DFT results

formula & symmetry & system & method & remark & result \\
\hline
bare Al(111) following chlorine adsorption, 10.9 × 10¹⁴ cm⁻² Cl added & - & removal of one surface atom as AlCl3(g), periodic surface cell, 0.83 nm² in area & RPBE//r²SCAN+rVV10 & not checked against measurements; a rebuilt layer, which a real surface needn't reach; an upper bound & removal energy (at the easiest site found, with any ligands taken from the surface) 0.17 eV \\
B-doped wurtzite Al$_{0.67}$Sc$_{0.33}$N with B on 16.7% of cation sites & - & (0001) film, ε$_{xx}$ = ε$_{yy}$ = +1%, single SQS cell (Al$_{24}$Sc$_{16}$B$_8$N$_{48}$), single ferroelectric domain & r²SCAN & the same calculation in r2SCAN+rVV10 missed its lab check & piezoelectric constant d33,f of a clamped film (along its normal) 13.50 pm/V \\
the reaction Co(CO)* → Co* + CO* on Si-terminated CoSi2(111) precovered with 2.7 Co per nm² & - & 1.12 nm² cell & harmonic transition-state theory on RPBE//rev-vdW-DF2 & only an estimate, as no saddle converged & log10 of the forward rate constant in s⁻¹ (200 °C) -0.8; log10 of the forward rate constant in s⁻¹ (300 °C) 1.4; log10 of the forward rate constant in s⁻¹ (400 °C) 3.0 \\
a parallel bilayer of WSe2 in AbA BcB stacking & - & at -2% biaxial strain, sites lettered from the bottom, anions in capitals & LDA & not checked against measurements & valence band maximum relative to the vacuum above -5.294 eV; conduction band minimum relative to the vacuum above -4.004 eV \\
LaRh$_3$B$_2$ & P6/mmm & r2SCAN-relaxed structure & r²SCAN + SOC + Boltzmann transport with a constant mean free path & the same calculation in r2SCAN missed its lab check; so anisotropic that a polycrystal's value can lie far from the mean & ordinary weak-field Hall coefficient at 295 K (negative if electron-like) (field along a) 2.26 ×10⁻¹⁰ m³/C; ordinary weak-field Hall coefficient at 295 K (negative if electron-like) (field along c) 6.62 ×10⁻¹⁰ m³/C; ordinary weak-field Hall coefficient at 295 K (negative if electron-like) (averaged over directions) 3.71 ×10⁻¹⁰ m³/C \\
silicon & Fd$\bar{3}$m & compressive loading in the [110] direction, uniaxial stress state & r²SCAN & - & true compressive stress (at 12% compressive strain) 22.9 GPa; true compressive stress (at 14% compressive strain) 24.9 GPa; true compressive stress (at 15% compressive strain) 24.5 GPa; true compressive stress (at 16% compressive strain) 23.7 GPa \\
the gas-phase dissociation Ti(vinyl)Cl3⁺ (rearranged) → TiCl3 + C2H3⁺ & - & - & ωB97M-V//ωB97X-D3(BJ) & not checked against measurements; unsure, as CCSD(T) disagrees & dissociation energy at 0 K 2.08 eV \\
TiO$_2$ anatase & - & (001) film clamped to the lattice of LaNiO3, space group I41/amd, the ideal anatase cell's axes a ≤ b, single domain at 0 K and fixed strain & LDA & the same calculation in r2SCAN+rVV10 missed its lab check & mean static permittivity 48.1; static permittivity normal to the film 27.3; static permittivity along a 58.4; static permittivity along b 58.4; static permittivity along c 27.3 \\
Ga2O3 & C2/m & β-gallia-type structure, axes b < c < a, β = 104°, in shear on (100) along [010], other stresses relaxed & r²SCAN & past the first instability in r2SCAN & stiffness of the softest long-wavelength acoustic wave (at 15.8% shear strain) -27.4 GPa \\
unmodified copper (100) & - & ordered monolayer of the carboxylic acid C7H6O2 (R-COOH → RCOO* + ½ H2, R = phenyl), Γ = 4.51 molecules nm⁻², 2/cell & BEEF-vdW on rev-vdW-DF2 geometries & not checked against measurements & reaction energy per molecule (from the uncoated surface and the gas, negative if favourable) -0.93 eV; work function of the uncoated surface 4.73 eV \\
Hf in place of Zr at the 180° domain wall on (100) in polar orthorhombic (Pca21) ZrO2 & - & with the tetragonal pattern kept and the polar layers in register, charge 0, defect at (0, 0, 0) of the non-polar parent's cell, one defect per 51 Å² of wall, wall moving with oxygen staying in its cation tetrahedron & r²SCAN on r²SCAN+rVV10 geometries & not checked against measurements; the fixed cell favours places midway through a step; depends on the cell's width & barrier for the wall to step through the defect (easier direction) 0.233 eV; barrier for the wall to step through the defect (harder direction) 0.233 eV; highest overall climb for the wall to pass the defect (easier direction) 0.236 eV; highest overall climb for the wall to pass the defect (harder direction) 0.236 eV \\
gaseous OsF6 & - & name: osmium hexafluoride & ωB97M-V//ωB97X-D3(BJ) & - & Os 5d share of the extra electron's orbital in the relaxed anion 57 %; F 2p share of the extra electron's orbital in the relaxed anion 40 %; root-mean-square radius of the extra electron's orbital in the relaxed anion 1.4 Å \\
Cu2O(100) with 5.6 bridging OH per nm² (a model of copper's native oxide), carrying the product of Mo(CO)6 → Mo(CO)5* + CO & - & reaction Mo(CO)5* + H2 → Mo(CO)5(H2) (which leaves the surface), 1.43 nm² of surface per supercell & r²SCAN+rVV10 & - & Mo-H distance at the transition state (a bond that the reaction forms) 2.70 Å; Mo-O distance at the transition state (a bond that the reaction breaks) 3.02 Å; lower bound on the transition state's imaginary frequency 151 cm-1; zero-point correction to the transition-state energy (relative to the separated reactants) 0.07 eV \\
the reaction Al(C2H5)3Cl* + RuCl(CO)3* → Al(C2H5)2Cl* + Ru(C2H5)Cl(CO)3* on Al-terminated RuAl(100) & - & - & harmonic transition-state theory on optB88-vdW//rev-vdW-DF2 & the same calculation in rev-vdW-DF2 missed its lab check on barriers; a pose with a barely broken bond is lower; the barrier may be too low, as DFT didn't follow the whole path; the barrier may be far too high, as the path may not begin at the reactant's lowest pose; an earlier saddle may be higher & log10 of the forward rate constant in s⁻¹ (200 °C, per site at unit coverages) -9.5; log10 of the forward rate constant in s⁻¹ (300 °C, per site at unit coverages) -5.4; log10 of the forward rate constant in s⁻¹ (400 °C, per site at unit coverages) -2.6 \\
CH$_3$O on Al-terminated θ-CuAl$_2$(001) & - & - & RPBE//rev-vdW-DF2 & the same calculation in rev-vdW-DF2 missed its lab check & formation energy (against CH4(g), H2O(g) and H2(g)) 0.22 eV \\
tetragonal (P42/nmc) phase of HfO$_2$ doped with In on 6.25% of cation sites, with 1.56% of the O sites vacant for charge compensation & - & polar-phase (111) in-plane lattice, ε$_∥$ = 0%, this phase in its lowest-energy epitaxial orientation, single quasirandom Hf$_{30}$In$_2$O$_{63}$ supercell & HSE06 on r²SCAN+rVV10 geometries & not checked against measurements; the tetragonal cell is distorted, and is tetragonal only on average & calculated band gap (counting any defect levels) 5.14 eV \\